Simulation summary

Calculations on the neutral tellurium vacancy (V_{Te}) (next to 4 Te) in In₂Te₅ (C2/m) (35-site supercell) with rVV10 (remark: doubtful) yield a cell spin magnetic moment of 0.301 Bohr magnetons and a largest local spin magnetic moment μ_spin of 0.036 Bohr magnetons.

With TASK, we obtain for a ruthenium atom occupying an iron lattice site (Ru_{Fe}) in La₂FeAlO₆ (I4/m) (1 of 4 replaced) (remark: not the ground state) a cell spin magnetic moment of 16 Bohr magnetons and a largest local spin magnetic moment μ_spin of 4.204 Bohr magnetons.

With r2SCAN+rVV10, we obtain for Hf substituting for Tl in Na2TlFeO4 (P2/m) (1 in 4) (remark: doubtful) a cell spin magnetic moment of 0.000 Bohr magnetons and a largest local spin magnetic moment μ_spin of 3.955 Bohr magnetons.

With r²SCAN, we obtain for an indium atom occupying a mercury lattice site (In_{Hg}) in Cu₂HgI₄ (P4̄2m) (1 of 4 replaced) a cell spin magnetic moment of 0.926 Bohr magnetons and a largest local spin magnetic moment μ_spin of 0.226 Bohr magnetons.

With vdW-DF, we obtain for a neutral magnesium antisite on the palladium site (Mg_{Pd}) in MgPdCuO₄ (Imma) (28-site supercell) (remark: doubtful: the run may have ended in a false, metastable or unconverged electronic or spin state) a cell spin magnetic moment of 0.008 Bohr magnetons and a largest local spin magnetic moment μ_spin of 0.002 Bohr magnetons.

Calculations on a zinc atom occupying a tungsten lattice site (Zn_{W}) in BaWO₄ (C2/c) (1 of 4 replaced) with r²SCAN yield a cell spin magnetic moment of 4 Bohr magnetons and a largest local spin magnetic moment μ_spin of 0.827 Bohr magnetons.

Calculations on Cd substituting for Al (site 1 of 2) in Ba2AlTaO6 (R-3m) (1 in 4) with r²SCAN yield a cell spin magnetic moment of 1 Bohr magnetons and a largest local spin magnetic moment μ_spin of 0.174 Bohr magnetons.

Calculations on a neutral silver interstitial (Agᵢ) in RbAgI₂ (I4̄m2) (36-site supercell) with r2SCAN+rVV10 (remark: doubtful: the moment doesn't fit the electron count, so bands are partly filled on this k-mesh) yield a cell spin magnetic moment of 0.750 Bohr magnetons and a largest local spin magnetic moment μ_spin of 0.158 Bohr magnetons.

With r²SCAN, we obtain for Pt substituting for Al in AgAlO2 (P63/mmc) (1 in 8) (remark: doubtful) a cell spin magnetic moment of 0.188 Bohr magnetons and a largest local spin magnetic moment μ_spin of 0.086 Bohr magnetons.

With TM, we obtain for neutral interstitial oxygen (Oᵢ) in ordered MoS₀.₅Te₁.₅ (P3m1) (36-site supercell) (remark: doubtful) a cell spin magnetic moment of 0.190 Bohr magnetons and a largest local spin magnetic moment μ_spin of 0.029 Bohr magnetons.

Calculations on a sulfur atom occupying a bromine lattice site (S_{Br}) in RhTe₆Br₃ (R3̄c) (1 of 12 replaced) with rVV10 (remark: doubtful) yield a cell spin magnetic moment of 0.498 Bohr magnetons and a largest local spin magnetic moment μ_spin of 0.058 Bohr magnetons.

Calculations on a gallium atom occupying a germanium lattice site (Ga_{Ge}) in K₃GeSe₃ (C2/m) (1 of 4 replaced) with r²SCAN (remark: doubtful) yield a cell spin magnetic moment of 0.500 Bohr magnetons and a largest local spin magnetic moment μ_spin of 0.064 Bohr magnetons.

Calculations on an arsenic atom occupying a selenium lattice site (As_{Se}) (site 2 of 4) in In₅Ga₃Te₄Se₄ (P3m1) (1 of 12 replaced) with HSE06+D3(BJ) (remark: doubtful: the moment doesn't fit the electron count, so bands are partly filled on this k-mesh) yield a cell spin magnetic moment of 0.504 Bohr magnetons and a largest local spin magnetic moment μ_spin of 0.139 Bohr magnetons.

Calculations on a bromine atom occupying an oxygen lattice site (Br_{O}) (4-fold site) in alpha-Zn₃V₂O₈ (1 of 16 replaced) with TASK yield a cell spin magnetic moment of 0.993 Bohr magnetons and a largest local spin magnetic moment μ_spin of 1.038 Bohr magnetons.

Calculations on the neutral yttrium vacancy (V_{Y}) (site 3 of 3) in Y₆TaNbO₁₄ (C2/m) (44-site supercell) with GGA-PBEsol (remark: doubtful: the moment doesn't fit the electron count, so bands are partly filled on this k-mesh) yield a cell spin magnetic moment of 2.748 Bohr magnetons and a largest local spin magnetic moment μ_spin of 0.686 Bohr magnetons.

With HSE, we obtain for a manganese atom occupying a scandium lattice site (Mn_{Sc}) (3-fold site) in Sc₂Ge₃S₃Te₃ (R3m) (1 of 6 replaced) a cell spin magnetic moment of 4.46 Bohr magnetons and a largest local spin magnetic moment μ_spin of 4.478 Bohr magnetons.

With PBEsol+SOC, we obtain for a cadmium atom occupying a gallium lattice site (Cd_{Ga}) in Zn₂GaNO₂ (Cmc2₁) (1 of 6 replaced) a cell spin magnetic moment of 0.997 Bohr magnetons, a largest local spin magnetic moment μ_spin of 0.220 Bohr magnetons and a maximum absolute site-resolved orbital moment m_orb of 0.006 Bohr magnetons.

With rev-vdW-DF2, we obtain for a tantalum atom occupying a tin lattice site (Ta_{Sn}) in 2H-SnS₂ (1 of 9 replaced) (remark: doubtful) a cell spin magnetic moment of 0.396 Bohr magnetons and a largest local spin magnetic moment μ_spin of 0.113 Bohr magnetons.

Calculations on a lithium atom occupying a sulfur lattice site (Li_{S}) (site 3 of 3) in TiS₃ (P2₁/m) (1 of 24 replaced) with r2SCAN+rVV10 yield a cell spin magnetic moment of 1 Bohr magnetons and a largest local spin magnetic moment μ_spin of 0.290 Bohr magnetons.

With MS0, we obtain for a molybdenum atom occupying a titanium lattice site (Mo_{Ti}) in beta-Al₂TiO₅ (Cmcm) (1 of 6 replaced) a cell spin magnetic moment of 1.999 Bohr magnetons and a largest local spin magnetic moment μ_spin of 1.606 Bohr magnetons.

Calculations on a manganese atom occupying a nickel lattice site (Mn_{Ni}) in wolframite-type NiMoO₄ (P2/c) (1 of 4 replaced) with r²SCAN (remark: not the ground state) yield a cell spin magnetic moment of 11 Bohr magnetons and a largest local spin magnetic moment μ_spin of 4.086 Bohr magnetons.

Calculations on a molybdenum atom occupying a niobium lattice site (Mo_{Nb}) in wolframite InNbO₄ (1 of 4 replaced) with GGA-PBEsol yield a cell spin magnetic moment of 1 Bohr magnetons.

With HISS, we obtain for a neutral Sn interstitial in AgMnSnSe4 (Imma) (28-atom cell) a cell spin magnetic moment of 17.18 Bohr magnetons and a largest local spin magnetic moment μ_spin of 4.373 Bohr magnetons.

Calculations on the neutral lithium vacancy (V_{Li}) in NaLiTa₂S₄ (P3̄m1) (72-site supercell) with r²SCAN (remark: doubtful) yield a cell spin magnetic moment of 0.498 Bohr magnetons and a largest local spin magnetic moment μ_spin of 0.014 Bohr magnetons.

With r²SCAN, we obtain for a palladium atom occupying a silicon lattice site (Pd_{Si}) in beta-cristobalite SiO₂ (I4̄2d) (1 of 16 replaced) a cell spin magnetic moment of 2 Bohr magnetons and a largest local spin magnetic moment μ_spin of 0.838 Bohr magnetons.

With r2SCAN+D3(BJ), we obtain for a tungsten atom occupying a silver lattice site (W_{Ag}) in AgNCO (P2₁/m) (1 of 8 replaced) (remark: doubtful) a cell spin magnetic moment of 5 Bohr magnetons.

With HSE, we obtain for the neutral aluminum vacancy (V_{Al}) in Ti₂AgAl₃ (R3̄m) (24-site supercell) (remark: doubtful) a cell spin magnetic moment of 9.917 Bohr magnetons and a largest local spin magnetic moment μ_spin of 1.098 Bohr magnetons.

With r2SCAN+rVV10, we obtain for Re substituting for Cd in ilmenite CdSnO3 (R-3) (1 in 8) (remark: doubtful: the moment doesn't fit the electron count, so bands are partly filled on this k-mesh) a cell spin magnetic moment of 2.715 Bohr magnetons and a largest local spin magnetic moment μ_spin of 1.661 Bohr magnetons.

Calculations on the neutral arsenic vacancy (V_{As}) (next to 1 B and 3 Ga) in GaBAs₂ (P3m1) (36-site supercell) with GGA-PBEsol (remark: doubtful) yield a cell spin magnetic moment of 0.250 Bohr magnetons and a largest local spin magnetic moment μ_spin of 0.111 Bohr magnetons.

Calculations on a neutral F interstitial in BaCoSe2O8 (R-3) (36-atom cell) with r2SCAN+rVV10 yield a cell spin magnetic moment of 10 Bohr magnetons and a largest local spin magnetic moment μ_spin of 2.895 Bohr magnetons.

Calculations on a copper atom occupying a magnesium lattice site (Cu_{Mg}) (site 1 of 2) in ordered Mg₀.₄Cd₀.₆S (R3m) (1 of 8 replaced) with r2SCAN+D4 yield a cell spin magnetic moment of 1 Bohr magnetons and a largest local spin magnetic moment μ_spin of 0.455 Bohr magnetons.

With r2SCAN+D3(BJ)-ATM, we obtain for the neutral indium vacancy (V_{In}) (site 2 of 2) in ordered In₀.₆Al₀.₄N (R3̄m) (40-site supercell) a cell spin magnetic moment of 3 Bohr magnetons and a largest local spin magnetic moment μ_spin of 0.203 Bohr magnetons.